Relaxed structures from a DFT study of these cases:
- the reaction Ga* + PMe3(g) → Ga(PMe3)* at a top Ga atom (originally bonded to 5 F) on amorphous GaF3
- the reaction Ga(PMe3)* + 3 F* → Ga vacancy + GaF3(PMe3)(g) at a top Ga atom (originally bonded to 5 F) on amorphous GaF3
- the reaction Ga* + 3 F* → Ga vacancy + GaF3(g) at a top Ga atom (originally bonded to 5 F) on amorphous GaF3
- the reaction Ga* + 3 F* + PMe3(g) → Ga vacancy + GaF3(PMe3)(g) at a top Ga atom (originally bonded to 5 F) on amorphous GaF3
- the vacancy left by removing a top Ga atom (originally bonded to 5 F) and 3 F on amorphous GaF3
- a top Ga atom (originally bonded to 5 F) carrying 1 PMe3 on amorphous GaF3

They can include metastable forms and reference structures, such as a clean host or a free molecule. Learned potentials proposed many of the starting structures, and made any amorphous part.

A slab (C3F72Ga24H9P), relaxed in r2SCAN+rVV10 with the first 37 atoms held:
109
Lattice="11.8 0 0 0 11.8 0 0 0 30" pbc="T T F"
F 5.499 10.3 6
F 2.721 4.565 6.251
F 8.123 4.655 6.911
F 0.906 1.278 6.956
F 5.497 5.391 7.026
F 10.036 0.454 7.3
F 3.39 7.111 7.346
F 7.75 7.463 7.412
Ga 3.699 5.171 7.524
F 10.577 3.028 7.555
Ga 5.578 10.918 7.602
F 7.37 11.511 7.599
F 5.22 0.968 7.843
Ga 7.06 5.948 7.872
F 0.721 6.88 7.936
F 3.733 10.646 8.024
Ga 11.488 1.407 8.189
F 8.195 2.291 8.338
F 4.308 3.477 8.263
Ga 9.163 3.945 8.331
F 10.085 5.64 8.307
F 1.759 9.291 8.547
Ga 8.721 0.465 8.625
Ga 2.305 7.481 8.839
F 2.752 1.047 8.898
F 10.232 8.165 8.928
F 5.935 9.578 8.884
F 2.911 5.622 9.138
F 5.808 6.727 9.138
F 9.158 10.447 9.086
Ga 2.246 11.035 9.052
F 0.512 11.544 9.05
Ga 4.396 1.905 9.258
F 7.716 4.903 9.253
Ga 11.276 6.661 9.362
F 0.51 2.511 9.515
F 10.194 1.097 9.606
F 3.762 8.156 9.838
F 0.296 5.083 9.902
F 9.918 3.676 9.998
F 4.707 0.153 10.17
F 7.723 0.422 10.244
F 5.957 2.242 10.219
F 1.036 7.479 10.233
Ga 5.643 8.223 10.235
F 7.613 8.193 10.324
Ga 9.262 9.064 10.261
F 3.48 2.793 10.634
F 2.726 10.663 10.813
Ga 11.557 3.574 10.879
F 10.113 6.669 10.877
F 10.864 9.132 11.202
F 8.017 3.095 11.349
F 5.796 4.686 11.419
F 5.282 9.637 11.394
F 1.549 1.117 11.605
Ga 7.087 1.466 11.653
F 2.953 5.932 11.742
F 8.716 10.064 11.748
F 1.401 3.798 11.765
F 5.396 7.151 11.773
Ga 4.357 11.217 11.848
F 11.043 2.134 11.948
F 11.164 11.342 12.239
F 6.091 0.024 12.323
Ga 2.687 2.543 12.316
F 10.741 4.543 12.271
F 8.31 5.69 12.376
F 3.832 1.078 12.62
Ga 4.652 5.569 12.597
F 0.202 6.763 12.636
Ga 7.247 4.201 12.657
Ga 10.137 6.234 12.817
F 8.52 1.08 12.857
F 6.229 2.574 12.918
Ga 0.264 0.963 13
F 2.264 8.269 12.955
Ga 10.234 9.809 12.952
F 3.768 3.866 13.062
F 9.585 8.018 13.106
Ga 1.935 6.451 13.232
F 3.584 10.389 13.312
F 1.505 2.237 13.768
F 6.087 5.181 13.783
F 0.099 9.296 13.762
F 8.399 3.511 13.963
F 3.77 6.459 13.958
Ga 1.899 9.765 14.02
F 1.361 11.53 13.969
F 10.807 1.187 14.339
F 9.54 10.588 14.359
F 1.441 5.316 14.451
F 10.081 5.82 14.531
Ga 8.924 1.742 14.605
F 7.565 0.953 15.39
H 11.42 4.323 15.548
F 2.268 9.294 15.64
H 0.37 2.793 16.047
C 11.448 3.559 16.325
H 8.747 4.945 16.293
P 9.813 2.834 16.505
C 8.698 4.147 17.035
H 7.679 3.765 17.096
H 11.749 4.022 17.267
H 10.601 0.821 17.545
C 9.892 1.602 17.826
H 8.909 1.148 17.949
H 9.006 4.533 18.008
H 10.213 2.061 18.762

A slab (C3F72Ga24H9P), relaxed in r2SCAN+rVV10 with the first 37 atoms held:
109
Lattice="11.8 0 0 0 11.8 0 0 0 30" pbc="T T F"
F 5.499 10.3 6
F 2.721 4.565 6.251
F 8.123 4.655 6.911
F 0.906 1.278 6.956
F 5.497 5.391 7.026
F 10.036 0.454 7.3
F 3.39 7.111 7.346
F 7.75 7.463 7.412
Ga 3.699 5.171 7.524
F 10.577 3.028 7.555
Ga 5.578 10.918 7.602
F 7.37 11.511 7.599
F 5.22 0.968 7.843
Ga 7.06 5.948 7.872
F 0.721 6.88 7.936
F 3.733 10.646 8.024
Ga 11.488 1.407 8.189
F 8.195 2.291 8.338
F 4.308 3.477 8.263
Ga 9.163 3.945 8.331
F 10.085 5.64 8.307
F 1.759 9.291 8.547
Ga 8.721 0.465 8.625
Ga 2.305 7.481 8.839
F 2.752 1.047 8.898
F 10.232 8.165 8.928
F 5.935 9.578 8.884
F 2.911 5.622 9.138
F 5.808 6.727 9.138
F 9.158 10.447 9.086
Ga 2.246 11.035 9.052
F 0.512 11.544 9.05
Ga 4.396 1.905 9.258
F 7.716 4.903 9.253
Ga 11.276 6.661 9.362
F 0.51 2.511 9.515
F 10.194 1.097 9.606
F 3.76 8.156 9.839
F 0.288 5.085 9.906
F 9.916 3.672 10.001
F 4.71 0.168 10.168
F 7.7 0.431 10.219
F 5.965 2.276 10.198
F 1.036 7.477 10.232
Ga 5.64 8.219 10.236
F 7.617 8.208 10.333
Ga 9.266 9.058 10.251
F 3.497 2.799 10.638
F 2.732 10.669 10.816
Ga 11.556 3.572 10.888
F 10.111 6.706 10.894
F 10.902 9.149 11.162
F 8.039 3.1 11.419
F 5.288 9.64 11.382
F 5.881 4.679 11.51
F 1.562 1.139 11.602
Ga 7.063 1.503 11.621
F 2.994 5.929 11.743
F 1.412 3.802 11.756
F 5.414 7.156 11.777
F 8.763 10.068 11.761
Ga 4.37 11.221 11.849
F 11.057 2.137 11.965
F 11.19 11.354 12.241
F 6.102 0.025 12.284
Ga 2.71 2.562 12.321
F 10.758 4.562 12.27
F 8.338 5.698 12.455
F 3.834 1.072 12.623
Ga 4.702 5.567 12.628
F 0.213 6.789 12.639
F 8.547 0.954 12.733
Ga 7.319 4.164 12.827
Ga 10.152 6.239 12.843
F 6.226 2.534 12.943
Ga 10.311 9.811 12.892
Ga 0.306 0.996 13.015
F 2.229 8.276 12.959
F 3.793 3.871 13.074
F 9.634 8.082 13.144
Ga 1.95 6.43 13.218
F 3.636 10.356 13.314
F 1.543 2.254 13.781
F 0.08 9.371 13.843
F 6.086 5.182 13.869
F 1.441 11.53 13.916
F 3.777 6.482 13.955
Ga 1.946 9.77 14.027
F 8.361 3.466 14.11
F 9.506 10.725 14.297
F 10.885 1.089 14.369
F 1.463 5.266 14.406
Ga 8.817 0.749 14.554
F 10.141 5.914 14.566
F 7.209 0.167 15.019
H 10.187 4.056 15.577
F 2.28 9.303 15.654
H 11.416 2.887 16.107
C 10.452 3.332 16.349
H 7.371 3.567 16.306
P 9.2 2.049 16.454
H 6.876 2.012 17.004
C 7.649 2.78 17.005
H 10.515 3.84 17.314
H 10.655 0.422 17.468
C 9.718 0.899 17.755
H 8.957 0.131 17.89
H 7.77 3.195 18.006
H 9.863 1.436 18.694

A slab (C3F72Ga24H9P), relaxed in r2SCAN+rVV10 with the first 37 atoms held:
109
Lattice="11.8 0 0 0 11.8 0 0 0 30" pbc="T T F"
F 5.499 10.3 6
F 2.721 4.565 6.251
F 8.123 4.655 6.911
F 0.906 1.278 6.956
F 5.497 5.391 7.026
F 10.036 0.454 7.3
F 3.39 7.111 7.346
F 7.75 7.463 7.412
Ga 3.699 5.171 7.524
F 10.577 3.028 7.555
Ga 5.578 10.918 7.602
F 7.37 11.511 7.599
F 5.22 0.968 7.843
Ga 7.06 5.948 7.872
F 0.721 6.88 7.936
F 3.733 10.646 8.024
Ga 11.488 1.407 8.189
F 8.195 2.291 8.338
F 4.308 3.477 8.263
Ga 9.163 3.945 8.331
F 10.085 5.64 8.307
F 1.759 9.291 8.547
Ga 8.721 0.465 8.625
Ga 2.305 7.481 8.839
F 2.752 1.047 8.898
F 10.232 8.165 8.928
F 5.935 9.578 8.884
F 2.911 5.622 9.138
F 5.808 6.727 9.138
F 9.158 10.447 9.086
Ga 2.246 11.035 9.052
F 0.512 11.544 9.05
Ga 4.396 1.905 9.258
F 7.716 4.903 9.253
Ga 11.276 6.661 9.362
F 0.51 2.511 9.515
F 10.194 1.097 9.606
F 3.76 8.156 9.839
F 0.288 5.085 9.906
F 9.916 3.673 10.001
F 4.708 0.168 10.167
F 7.701 0.43 10.219
F 5.966 2.275 10.198
F 1.036 7.477 10.232
Ga 5.64 8.219 10.236
F 7.617 8.208 10.332
Ga 9.266 9.058 10.251
F 3.498 2.798 10.638
F 2.731 10.669 10.816
Ga 11.556 3.572 10.887
F 10.111 6.705 10.895
F 10.901 9.15 11.163
F 8.04 3.098 11.423
F 5.285 9.639 11.383
F 5.881 4.677 11.511
F 1.562 1.137 11.603
Ga 7.064 1.502 11.623
F 2.994 5.929 11.745
F 1.412 3.801 11.757
F 5.415 7.154 11.776
F 8.762 10.068 11.762
Ga 4.368 11.221 11.848
F 11.056 2.136 11.963
F 11.188 11.354 12.243
F 6.101 0.022 12.282
Ga 2.71 2.561 12.321
F 10.759 4.562 12.27
F 8.339 5.694 12.457
F 3.835 1.072 12.623
Ga 4.703 5.566 12.628
F 0.214 6.787 12.639
F 8.548 0.953 12.733
Ga 7.32 4.16 12.83
Ga 10.153 6.239 12.843
F 6.225 2.531 12.942
Ga 10.308 9.811 12.893
Ga 0.305 0.997 13.015
F 2.23 8.276 12.964
F 3.792 3.87 13.075
F 9.633 8.081 13.146
Ga 1.951 6.429 13.22
F 3.632 10.359 13.315
F 1.542 2.255 13.78
F 0.078 9.369 13.842
F 6.086 5.178 13.87
F 1.435 11.531 13.921
F 3.78 6.48 13.956
Ga 1.943 9.771 14.028
F 8.357 3.456 14.115
F 9.506 10.726 14.297
F 10.881 1.096 14.366
F 1.463 5.271 14.413
Ga 8.816 0.753 14.555
F 10.141 5.911 14.566
F 7.204 0.173 15.01
H 10.174 4.054 15.589
F 2.277 9.308 15.657
H 11.411 2.893 16.117
H 7.36 3.546 16.321
C 10.443 3.331 16.36
P 9.199 2.04 16.462
H 6.877 1.987 17.018
C 7.645 2.76 17.018
H 10.504 3.838 17.325
H 10.673 0.426 17.472
C 9.726 0.885 17.756
H 8.975 0.104 17.877
H 7.765 3.174 18.02
H 9.853 1.414 18.702

A slab (C3F72Ga24H9P), relaxed in r2SCAN+rVV10 with the first 37 atoms held:
109
Lattice="11.8 0 0 0 11.8 0 0 0 30" pbc="T T F"
F 5.499 10.3 6
F 2.721 4.565 6.251
F 8.123 4.655 6.911
F 0.906 1.278 6.956
F 5.497 5.391 7.026
F 10.036 0.454 7.3
F 3.39 7.111 7.346
F 7.75 7.463 7.412
Ga 3.699 5.171 7.524
F 10.577 3.028 7.555
Ga 5.578 10.918 7.602
F 7.37 11.511 7.599
F 5.22 0.968 7.843
Ga 7.06 5.948 7.872
F 0.721 6.88 7.936
F 3.733 10.646 8.024
Ga 11.488 1.407 8.189
F 8.195 2.291 8.338
F 4.308 3.477 8.263
Ga 9.163 3.945 8.331
F 10.085 5.64 8.307
F 1.759 9.291 8.547
Ga 8.721 0.465 8.625
Ga 2.305 7.481 8.839
F 2.752 1.047 8.898
F 10.232 8.165 8.928
F 5.935 9.578 8.884
F 2.911 5.622 9.138
F 5.808 6.727 9.138
F 9.158 10.447 9.086
Ga 2.246 11.035 9.052
F 0.512 11.544 9.05
Ga 4.396 1.905 9.258
F 7.716 4.903 9.253
Ga 11.276 6.661 9.362
F 0.51 2.511 9.515
F 10.194 1.097 9.606
F 3.762 8.155 9.838
F 0.296 5.083 9.901
F 9.918 3.677 9.998
F 4.706 0.154 10.17
F 7.721 0.42 10.242
F 5.957 2.241 10.219
F 1.035 7.479 10.232
Ga 5.644 8.223 10.235
F 7.613 8.194 10.323
Ga 9.262 9.065 10.262
F 3.481 2.792 10.634
F 2.726 10.663 10.813
Ga 11.558 3.575 10.879
F 10.115 6.67 10.878
F 10.864 9.133 11.202
F 8.016 3.094 11.346
F 5.798 4.684 11.419
F 5.281 9.637 11.394
F 1.549 1.117 11.605
Ga 7.086 1.465 11.652
F 2.954 5.933 11.744
F 8.716 10.064 11.749
F 1.402 3.799 11.764
F 5.396 7.15 11.774
Ga 4.356 11.217 11.849
F 11.044 2.135 11.945
F 11.164 11.343 12.239
F 6.09 0.022 12.321
Ga 2.687 2.543 12.316
F 10.744 4.545 12.271
F 8.313 5.688 12.375
F 3.831 1.078 12.621
Ga 4.654 5.567 12.597
F 0.206 6.763 12.638
Ga 7.25 4.199 12.658
Ga 10.14 6.235 12.819
F 8.521 1.075 12.851
F 6.229 2.574 12.917
Ga 0.263 0.965 13.001
F 2.268 8.266 12.968
Ga 10.235 9.81 12.952
F 3.769 3.865 13.062
F 9.588 8.019 13.108
Ga 1.937 6.447 13.237
F 3.581 10.39 13.312
F 1.503 2.24 13.768
F 6.09 5.177 13.784
F 0.101 9.297 13.761
F 8.404 3.503 13.961
F 3.771 6.45 13.963
Ga 1.899 9.768 14.024
F 1.357 11.532 13.972
F 10.803 1.193 14.337
F 9.542 10.591 14.359
F 1.442 5.311 14.455
F 10.082 5.819 14.531
Ga 8.915 1.729 14.604
F 7.544 0.941 15.367
H 11.408 4.291 15.528
F 2.269 9.306 15.647
H 0.358 2.773 16.064
C 11.433 3.543 16.322
H 8.751 4.944 16.286
P 9.796 2.822 16.509
C 8.688 4.147 17.028
H 7.664 3.776 17.081
H 11.728 4.028 17.254
H 10.565 0.81 17.568
C 9.872 1.605 17.845
H 8.883 1.169 17.987
H 8.993 4.528 18.004
H 10.21 2.074 18.77
